First-principles data

HSE06 gives MoIr₇ (Fm-3m, No. 225) a ν_VRH of 0.223, a speed of sound (longitudinal, polycrystalline) of 5.912 km s⁻¹, a speed of sound (shear waves, polycrystal) of 3.528 km s⁻¹ and a θD from elastic constants of 481.5 K.

LDA gives Be₅Zn (F-43m, No. 216) a ν_VRH of 0.160, a speed of sound (longitudinal, polycrystalline) of 8.852 km s⁻¹, a speed of sound (shear waves, polycrystal) of 5.631 km s⁻¹ and a θD from elastic constants of 899.1 K.

HISS+SOC gives Ba2AlSbO6 (Fm-3m) a ν_VRH of 0.250, a speed of sound (longitudinal, polycrystalline) of 6.830 km s⁻¹, a speed of sound (shear waves, polycrystal) of 3.942 km s⁻¹ and a θD from elastic constants of 563.1 K.

PET-OMAD-S (machine-learned potential) predicts that NaCl-type HfC has a ν_VRH of 0.215, a speed of sound (longitudinal, polycrystalline) of 5.841 km s⁻¹, a speed of sound (shear waves, polycrystal) of 3.520 km s⁻¹ and a θD from elastic constants of 502.7 K. Experimentally, it has a Poisson's ratio of 0.17 (rock salt) and a Debye temperature of 552 K (NaCl type, from elastic constants).

PBEsol gives Pd₇Zn (Fm-3m, No. 225) a ν_VRH of 0.369, a speed of sound (longitudinal, polycrystalline) of 4.797 km s⁻¹, a speed of sound (shear waves, polycrystal) of 2.183 km s⁻¹ and a θD from elastic constants of 301.3 K.

LDA predicts that MgZr₃N (Pm-3m, No. 221) has a ν_VRH of 0.280, a speed of sound (longitudinal, polycrystalline) of 6.399 km s⁻¹, a speed of sound (shear waves, polycrystal) of 3.535 km s⁻¹ and a θD from elastic constants of 451.1 K.

PBEsol predicts that Ca2AuCu (Amm2) has a ν_VRH of 0.304, a speed of sound (longitudinal, polycrystalline) of 3.567 km s⁻¹, a speed of sound (shear waves, polycrystal) of 1.894 km s⁻¹ and a θD from elastic constants of 219.3 K.

PBEsol gives pyrite-type RuS₂ (at 6 GPa) a ν_VRH of 0.244, a speed of sound (longitudinal, polycrystalline) of 7.963 km s⁻¹, a speed of sound (shear waves, polycrystal) of 4.635 km s⁻¹ and a θD from elastic constants of 634.1 K.